DFT results

[r2SCAN+rVV10] TaPbC2 (P3m1): density = 10.22 g/cm³, mean distance to the nearest neighbour = 2.049 Å, lattice constant a = 3.447 Å, lattice constant c = 26.03 Å, mean distance from the Ta site to its first shell of neighbours = 2.083 Å
[PBEsol] Au₂CuSn₄ (R3̄m): density of states within about 0.2 eV of the Fermi level = 0.404 states/eV per atom